{"formula": "dissociation of adsorbed HCOO into adsorbed HCO and O on Rh(211)", "xc": "rev-vdW-DF2", "O-C distance in the transition state (breaking bond) [Å]": 1.86, "magnitude of the transition state's imaginary frequency (rigid slab) [cm-1]": 378, "net Bader charge on the adsorbate in the transition state [e]": -0.86, "zero-point correction to the forward barrier [eV]": -0.08}